DFT results

When NiSi15(CN2)8N16 (space group P1) is calculated with r2SCAN, the cell volume per atom is 13.0 A^3/atom.
We ran r²SCAN+rVV10 on Ba2BiSbO6 (space group R-3) and found that its formation energy is -2.32 eV per atom.
When the (101) face of Ba3Ta5O15 (space group P4/mbm) is calculated with r2SCAN, the specific surface energy is 1.05 J m-2.
We ran r2SCAN on Nb2Co12P7 (space group P-6) and found that its formation energy is -0.59 eV per atom.
When the (100) surface of Cd4Te3S (space group Pmm2) is calculated with r²SCAN+rVV10, the specific surface energy is 0.39 J m-2.
We ran r2SCAN on the (110) face of Ti3Ga2N (space group P4_132) and found that its specific surface energy is 1.93 J m-2.
We ran r²SCAN+rVV10 on MgHf3N4 (space group I4/mmm) and found that its formation energy is -1.89 eV per atom.
When N at an interstitial site in SmPt4Al6 (space group P-6m2) is calculated with r2SCAN (remark: 4f moments left out), the binding energy of a single interstitial N atom is -0.39 eV, the relaxation volume of one N interstitial is 7.3 Å^3 and the ΔM_tot of the cell on adding one N atom is 0.00 μB.
When the (20-1) face of BaLaTe4 (space group C2/m) is calculated with r2SCAN, the specific surface energy is 0.29 J m-2.
When GaAl2N3 (space group Cm) is calculated with r2SCAN, the mass per unit volume is 4.27 g/cm³, the energy above the convex hull of competing phases is 6 meV per atom and the crystal binding energy relative to isolated atoms is 5.36 eV per atom.
We ran r²SCANh on Tl7AgTi8W8O40F8 (space group Cm) and found that its cell volume per atom is 15.0 A^3/atom.
When V3Zn2N (space group P4_132) is calculated with r2SCAN, the cell volume per atom is 11.6 A^3/atom.